Calculated properties

SiHCl3 adsorbed on Ru/Si-terminated CsCl-type RuSi(110) | rev-vdW-DF2 (remark: this method missed its lab check on binding energies; some starts fell apart, so it may be short-lived) | ΔG of adsorption at 200 °C and a pressure of 10 Pa, harmonic adsorbate model 0.81 eV | ΔG of adsorption at 300 °C and a pressure of 10 Pa, harmonic adsorbate model 1.04 eV | ΔG of adsorption at 400 °C and a pressure of 10 Pa, harmonic adsorbate model 1.27 eV